HISS predicts that AuSrBa2 (P4/mmm, tetragonal) has an electronic DOS in a window of about ±0.4 eV centered on the Fermi energy of 0.898 states/eV per atom. r²SCAN gives Rh5W (Amm2, orthorhombic) an electronic DOS in a window of about ±0.4 eV centered on the Fermi energy of 1.008 states/eV per atom. r2SCAN-L gives rock-salt TiC (Fm-3m) an electronic DOS in a window of about ±0.4 eV centered on the Fermi energy of 0.139 states/eV per atom. HSE predicts that B_i^{0} in MnLaSiN (P4/nmm, tetragonal) (supercell of 32 atoms) has an electronic DOS in a window of about ±0.4 eV centered on the Fermi energy of 0.308 states/eV per atom, a spin polarization near the Fermi level of -6.51 %, a total spin magnetic moment of the cell of 20.17 Bohr magnetons and a largest local magnetic moment (spin contribution) of 3.354 Bohr magnetons.